## B atom moving along the Si(II)–O–Ge linkage, with Ge in place of Si(IV), in model B of the interface between Si(001) and SiO2 strained by -1.2% (across 28, 158° Si–O–Si angle)
HSE06 (VASP, on relaxed structures, arrangements: 3) results
defect formation energy relative to the atom in c-Si: 2.79 eV
total-energy change for the migration step: -1.17 eV

## Ga for Si in plane 2 (site 1, with 1 Ge and 3 Si as neighbours) at a contact of amorphous Ti0.62(Si,Ge)0.38 on Si0.5Ge0.5, sample 3
PET-MAD (a learned potential, unrelaxed) results
impurity segregation energy from the bulk: 0.0656 eV

## antimony impurity occupying silicon site 1 in plane 4, surrounded by 4 Si, at an amorphous Ti0.50Si0.50 contact on silicon (sample 11)
a tunnelling model on r²SCAN (VASP, relaxed, k points: 4, spin orbit: False) results
log₁₀[ρ_c/(Ω cm²)]: -9.45

## O hopping along O-Si⁴⁺-O in amorphous SiO2, model G (around 62: Si-O-Si 130° and 134°) at +3.0% strain
PET-MAD (a learned potential) results
total-energy change for the migration step: -0.678 eV
migration energy: 1.15 eV

## Σ5(310) grain boundary in Mo with a vacancy at the tight site in a 3-fold supercell
r2SCAN results
segregation energy per defect: -0.542 eV
E_GB: 2.68 J/m²
grain boundary excess volume: 0.449 angstrom
area-specific resistance (ASR): 0.8691 fΩ m²

## Al-doped a-Ti0.50Si0.50/Si contact (wide sample 6, dopant on Si site 5 in plane 1, coordination: 1 Ti + 4 Si)
HSE06 (VASP, unrelaxed) results
impurity segregation energy from the bulk: -1.30 eV
ΔSBH for electrons: 0.136 eV

## Σ11(332) grain boundary in Cu, second form, with Si in hole 1 and Si in hole 2
PET-MAD (a learned potential) results
segregation energy per defect: -0.0234 eV
E_GB: 0.837 J/m²
grain boundary excess volume: 0.983 angstrom

## Ge hopping along Si⁰-Si²⁺-O at a Si(110)/SiO2 interface, model D (entry 25: Si-Si 2.35 Å, Si-O-Si 134°)
PET-MAD (a learned potential) results
defect formation energy relative to the atom in c-Si: 2.28 eV
total-energy change for the migration step: 1.28 eV

## nitrogen jump from one O-site CH2 to another via Si⁴⁺, around site 42 (Si-O-Si bond angles 164° and 121°) in model A of the Si(110)/SiO2 interface strained by -1.2%
r²SCAN (CP2K, relaxed) results
total-energy change for the migration step: -0.567 eV
migration energy: 3.25 eV

## P diffusion via the C–O–Si⁴⁺ path at a +2.2%-strained Si(110)/SiO2 interface (model A, C on a Si³⁺ site, across site 19, ∠Si–O–Si = 143°)
r²SCAN (VASP, relaxed, test path: True) results
total-energy change for the migration step: 0.873 eV
migration energy: 1.68 eV

## -4.9%-strained Re/Ir/Pd(111) surface (one Re layer) with adsorbed oxygen
r²SCAN (VASP, four layers) results
ΔE_ads(O, θ = 1/4 ML): -3.15 eV
energy of adsorption of additional oxygen from 1/4 up to 1/2 monolayer coverage: -3.07 eV
adsorption energy E_ads of the O added between 1/2 and 1 ML: -2.80 eV
work-function change Δφ at 1/4 monolayer: 0.04 eV
wavenumber of the perpendicular mode of adsorbed O at 1/4 ML: 591 cm⁻¹

## O on the W(110)-supported Os monolayer with an interlayer of Ag
BEEF-vdW (Quantum ESPRESSO) results
ΔE_ads(O, θ = 1/4 ML): -3.70 eV
energy of adsorption of additional oxygen from 1/4 up to 1/2 monolayer coverage: -2.03 eV
adsorption energy E_ads of the O added between 1/2 and 1 ML: -1.79 eV
work-function change Δφ at 1/4 monolayer: -0.10 eV
wavenumber of the perpendicular mode of adsorbed O at 1/4 ML: 466 cm⁻¹

## O adsorbed on monolayer Pt on Sc(0001)
PET-MAD (a learned potential) results
ΔE_ads(O, θ = 1/4 ML): -7.45 eV
energy of adsorption of additional oxygen from 1/4 up to 1/2 monolayer coverage: -6.63 eV
adsorption energy E_ads of the O added between 1/2 and 1 ML: 5.75 eV
wavenumber of the perpendicular mode of adsorbed O at 1/4 ML: 251 cm⁻¹

## In for Si in plane 4 (site 1, with 2 Ge and 2 Si as neighbours) at a contact of amorphous Ti0.50(Si,Ge)0.50 on Si0.5Ge0.5, sample 17
HSE06 + SOC results
impurity segregation energy from the bulk: -0.484 eV
ΔSBH for electrons: 0.780 eV

## O2 on monolayer rhenium supported on palladium (111) at a strain of -3% and an oxygen coverage of 3/4 monolayer
PET-MAD (a learned potential) results
E_act (O2 diss.): 0.00 eV
dissociative chemisorption energy ΔE_diss of O2: -7.79 eV

## As for Ge in the film (site 5, with 5 Ti, 1 Ge and 1 Si as neighbours) at a contact of amorphous Ti0.33(Si,Ge)0.67 on Si0.5Ge0.5, sample 2
r2SCAN results
dopant-induced volume change ΔV: 0.935 Å3
residual energy (dopant removed): 2e-05 eV
residual volume change after dopant removal (absolute value): 0.038 Å3

## a Σ9(221) grain boundary in W with S for its tight atom, in a 2-fold cell
r2SCAN results
segregation energy per defect: -3.40 eV
E_GB: 2.10 J/m²
grain boundary excess volume: 0.463 angstrom
area-specific resistance (ASR): 1.430 fΩ m²

## selenium impurity occupying silicon site 1 in plane 1, surrounded by 4 Si, at an amorphous Ti0.33Si0.67 contact on silicon (sample 2)
r2SCAN results
dopant-induced volume change ΔV: 8.91 Å3
residual energy (dopant removed): 0.00024 eV
residual volume change after dopant removal (absolute value): 0.054 Å3

## O-covered Ru–Pd–Ru(0001) surface under a strain of +8%
PET-MAD (a learned potential) results
ΔE_ads(O, θ = 1/4 ML): -4.86 eV
energy of adsorption of additional oxygen from 1/4 up to 1/2 monolayer coverage: -3.86 eV
adsorption energy E_ads of the O added between 1/2 and 1 ML: -3.15 eV
wavenumber of the perpendicular mode of adsorbed O at 1/4 ML: 350 cm⁻¹

## O/Re(0001) at +7% strain
BEEF-vdW (VASP) results
ΔE_ads(O, θ = 1/4 ML): -3.67 eV
energy of adsorption of additional oxygen from 1/4 up to 1/2 monolayer coverage: -3.58 eV
work-function change Δφ at 1/4 monolayer: 0.01 eV
wavenumber of the perpendicular mode of adsorbed O at 1/4 ML: 452 cm⁻¹

## Σ5(310) grain boundary of Mo doped interstitially with O at site 1
r²SCAN (our DFT code, on a learned potential's structure) results
area-specific resistance (ASR): 1.000 fΩ m²

## Pb making the Si(0)-Si(+3)-O diffusion jump at the (110)-oriented Si/SiO2 boundary subjected to +4.0% strain (structural model A, entry no. 8: 2.34 Å Si-Si bond, 134° Si-O-Si angle)
PET-MAD (a learned potential) results
defect formation energy relative to the atom in c-Si: 3.82 eV
total-energy change for the migration step: -2.21 eV

## O2 on Au(111), bare
PET-MAD (a learned potential) results
E_act (O2 diss.): 0.061 eV
dissociative chemisorption energy ΔE_diss of O2: -1.38 eV

## N(NH2) insertion into ClH2Si-AsH2
CCSD(T) at the basis limit results
complex binding energy: 25.67 kJ/mol
insertion barrier ΔE‡: -24.55 kJ/mol
energy of reaction: -210.70 kJ/mol